When I6In2TlU in R3, no. 146 is calculated with r2SCAN+U, the average volume per atom is 48.3 A^3/atom.
When Au$_2$(Se$_6$)(AsF$_6$)$_2$ in P$\bar{1}$ is calculated with r2SCAN+rVV10, the bulk modulus K is 29 GPa.
When cesium hexachlorobismuthate(III) (Cs$_3$BiCl$_6$) in C2/c is calculated with r2SCAN+rVV10, the b-axis electron effective mass is 0.69 m_e, the electron effective mass along the c axis is 1.0 m_e and the conduction-band effective mass along the bc-plane normal is 13 m_e.
We ran r²SCAN on LaIrPtAl2 in P4/nmm and found that its ε$_2$ at 0.5 eV excluding the intraband (Drude) term is 56, its ε$_2$ at 0.75 eV excluding the intraband (Drude) term is 41, its ε$_2$ at 1 eV excluding the intraband (Drude) term is 33, its ε$_2$ at 1.25 eV excluding the intraband (Drude) term is 22, its ε$_2$ at 1.5 eV excluding the intraband (Drude) term is 23 and its ε$_2$ at 2 eV excluding the intraband (Drude) term is 19.
When CsK$_2$PtO$_2$ in Pnnm is calculated with r2SCAN+rVV10, the local magnetic moment on Pt is 0.40 Bohr magnetons and the local magnetic moment on O is 0.21 Bohr magnetons.
We ran GW (G0W0@r2SCAN) on C$_2$H$_9$NO$_6$P$_2$ in P$\bar{1}$ and found that its theoretical lowest direct bandgap is 9.28 eV, its Z(VBM) is 0.82 and its quasiparticle weight at the conduction band minimum is 0.87.
We ran r2SCAN+rVV10 on BaSc2P2 in I4/mmm and found that its Sc quadrupolar coupling magnitude is 9.89 MHz, its Sc NQR frequency ν$_{NQR}$ (highest line) is 2.12 MHz, its electric field gradient V$_{zz}$ at P is 1.31 ×10²¹ V/m² and its (V$_{xx}$ − V$_{yy}$)/V$_{zz}$ at the P site is 0.00.
We ran r²SCAN on Cs$_2$MgHF$_3$ in Immm and found that its per-atom electron population of the occupied Cs(5p) states is 5.9, its centroid of the occupied Cs 5p PDOS (E$_{VBM}$ = 0) is -7.11 eV, its per-atom electron population of the occupied H(1s) states is 1.7, its centroid of the occupied H 1s PDOS (E$_{VBM}$ = 0) is -0.35 eV, its per-atom electron population of the occupied F(2p) states is 5.8 and its centroid of the occupied F 2p PDOS (E$_{VBM}$ = 0) is -3.25 eV.